Simulation summary

Formula	Space group	Case	Theory	Remark	Result
stibnite Sb2S3	-	Ar(i)	r²SCAN+rVV10	the guest may have taken a host atom's site	argon Bader net charge at a total defect charge of +2 -0.04 e
cubic Sc2O3	-	Ar(i)	r2SCAN	the guest may have taken a host atom's site	argon Bader net charge at a total defect charge of +2 -0.04 e
ordered Ga0.75Al0.25P	P-43m, no. 215	Ar(i), an ordered alloy	r2SCAN	-	argon Bader net charge at a total defect charge of +2 -0.08 e; argon Bader net charge at a total defect charge of 0 -0.20 e